Simulation summary

| Formula | Symmetry | Theory | Volume [Å³/atom] |
|---|---|---|---|
| ZrNbN2 | P-6m2, no. 187 | PET-MAD-S 1.6 (machine-learned potential) | 11 |
| Mg4Cr4P4BrCl3 | Imm2 | GGA-PBEsol | 23 |